| formula | space group | method | remark | ΔE relative to the Fmmm configuration [meV atom⁻¹] |
|---|---|---|---|---|
| Pt₆GeSi₂ | Cmcm | SCAN | doubtful: it includes the strain energy of another functional's geometry | -5.461 |
| Cu3AgO4 | Pmmm | vdW-DF3-opt1 | doubtful: it includes the strain energy of another functional's geometry | 24.48 |